At the DFT (LDA) level, the point defect V_Sb⁰ in SnAuSb2 (I-42d, No. 122) (32 atoms per supercell, pure elements as reference) (remark: doubtful: it includes the strain energy of another functional's geometry) shows a formation energy E_f of 1.70 eV.